Within PBEsol, TlAlPAs (space group P3m1) is found to have a calculated band gap of 0.15 eV.